Computed values

a single Fe adatom on Cu(110) | RPBE (remark: the same calculation in r2SCAN+rVV10 missed its lab check on metal adatoms; the adatom is metastable, as it's lower once it enters or rearranges the surface) | adatom binding energy relative to the free atom (negative = bound): -2.952 eV